Simulation summary

Br4 Nb1 O1 Rb1 (space group C2, no. 5)
functional: r2SCAN+rVV10
Rb-projected ⟨ω_ph⟩: 74 cm-1
Nb-projected ⟨ω_ph⟩: 211 cm-1
O-projected ⟨ω_ph⟩: 428 cm-1
Br-projected ⟨ω_ph⟩: 109 cm-1

stillwellite-type PrGeBO5 (space group P31)
functional: HSE06
ε_inf: 3.28
refractive index n: 1.81
refractive index anisotropy (Δn): 0.050
reflectivity below the band gap: 0.083
electronic polarizability: 9.86 Å³ per formula unit

F5 Ge1 V1 (space group C2/c, no. 15)
functional: r2SCAN+U
atomic volume: 14.1 A^3/atom

Cu2FeSiS4 (space group Pmn21)
functional: r²SCAN
mean α_L (100 K): 3.5 ppm/K
mean α_L (200 K): 7.2 ppm/K
mean α_L (300 K): 8.6 ppm/K
mean α_L (400 K): 9.2 ppm/K
mean α_L (500 K): 9.6 ppm/K
mean α_L (700 K): 9.8 ppm/K